Computed values

DFT (r2SCAN) gives GaBeAsTe in R3m a volumetric mass density of 5.14 g cm⁻³, a formation energy with respect to competing phases of 13 meV/atom and an energy of cohesion of 3.39 eV per atom.
r2SCAN+rVV10 predicts that TaCsI6 in P-31c has a volumetric mass density of 4.52 g cm⁻³, a formation energy with respect to competing phases of 101 meV/atom and an energy of cohesion of 3.01 eV per atom.
r2SCAN+rVV10 gives HfLuTe in I4/mmm a volumetric mass density of 11.51 g cm⁻³, a formation energy with respect to competing phases of 145 meV/atom, an energy of cohesion of 5.33 eV per atom and an electronic DOS g(E_F) of 0.51 per eV per atom.
DFT (r2SCAN) predicts that Co3Ta4 in P6/mmm has a volumetric mass density of 14.64 g cm⁻³, an energy of cohesion of 6.67 eV per atom and an electronic DOS g(E_F) of 1.01 per eV per atom.
DFT-PBE gives skutterudite RhP3 a volumetric mass density of 4.97 g cm⁻³, an energy of cohesion of 4.66 eV per atom and an electronic DOS g(E_F) of 0.07 per eV per atom. In the lab, it shows a density of 5.16 g/cm³ (CoAs3 type).
DFT (r2SCAN) gives YGe3 in Cmmm a volumetric mass density of 6.15 g cm⁻³, a formation energy with respect to competing phases of 46 meV/atom, an energy of cohesion of 4.41 eV per atom and an electronic DOS g(E_F) of 0.27 per eV per atom.
r2SCAN+U gives NbCrO4 in Cmmm a volumetric mass density of 5.33 g cm⁻³.
r2SCAN+rVV10 predicts that MgY2Ag2Te5 in R3m has a volumetric mass density of 5.53 g cm⁻³, a formation energy with respect to competing phases of 31 meV/atom and an energy of cohesion of 3.98 eV per atom.
DFT-PBE gives BeMgK2F6 in Fm-3m a volumetric mass density of 3.19 g cm⁻³, a formation energy with respect to competing phases of 155 meV/atom and an energy of cohesion of 4.45 eV per atom.
r2SCAN+rVV10 predicts that CoLi2S2 in I-4m2 has a volumetric mass density of 2.78 g cm⁻³, a formation energy with respect to competing phases of 178 meV/atom and an energy of cohesion of 3.80 eV per atom.
r2SCAN+U gives PdNiCs2F6 in P4/mmm a volumetric mass density of 5.78 g cm⁻³ and a formation energy with respect to competing phases of 21 meV/atom.
DFT-PBE predicts that Cr2Cs3I3Br6 in R3m has a volumetric mass density of 4.15 g cm⁻³, a formation energy with respect to competing phases of 23 meV/atom and an energy of cohesion of 2.77 eV per atom.